[transition-state theory on optB88-vdW//r2SCAN+rVV10 (no better than guessing on published processes)] Si(100)-(2×1), with one H on each dimer atom versus amorphous Si3N4 with 4.3 NH2 and 4.3 NH per nm², initial uptake of bis(acetylacetonato)dioxomolybdenum with no inhibitor, precursor at 10 Pa (remark: r2SCAN+rVV10 missed its lab check on sticking probabilities; first steps on ideal surfaces, not a film's selectivity; one patch of a glass that a learned potential made; the slab has a lower form; this approach missed its lab check on selectivity; uptake on Si3N4 may be too low): log₁₀[r_uptake(H-terminated Si)/r_uptake(Si₃N₄)] at 150 °C = -2.4, log₁₀[r_uptake(H-terminated Si)/r_uptake(Si₃N₄)] at 250 °C = -2.8